Computed values

Zn$_3$Ag$_2$Sc in P6/mmm (constrained to the ScPd$_2$Zn$_3$ lattice) was studied in HSEsol, where its theoretical band gap equals 0.0 eV.
NbRb$_2$SeCl$_5$ in I4mm was studied in r²SCAN, where its ε(0) equals 8.
RuHfI$_6$ in P$\bar{3}$1m (+0.75% biaxial strain parallel to (0001)) was studied in rVV10, where its mean atomic volume equals 36 Å³/atom.
InWTi$_2$ in P4/mmm was studied in HSE (remark: without LO-TO splitting), where its top zone-centre optical mode equals 306 cm^-1.
Within HSE, Cd3ZnS3Te in Pm (-0.5% biaxial strain in the (010) plane) is found to have a wavenumber of the lowest-lying optical phonon at the Brillouin zone centre (negative if imaginary) of 43.78 cm^-1.
InZrHf in P4/nmm (-2.4% biaxial strain parallel to (110)) was studied in r²SCAN, where its a equals 4.193 Å, its unit-cell edge length c equals 7.639 Å, its density equals 9.517 g cm⁻³, its average nearest-neighbor distance equals 2.918 Å, its shortest Hf nearest-neighbour distance equals 2.906 Å and its maximum distance from Hf to its first-shell neighbors equals 3.296 Å.
Within evGW0@r2SCAN, ZrHfGeS6 in P3m1 (on the lattice of ZrTiGeS6) is found to have a theoretical min. direct gap of 2.157 eV.
CoIr3Sb4Te4 in R3 was studied in HSE, where its theoretical band gap equals 1.2 eV.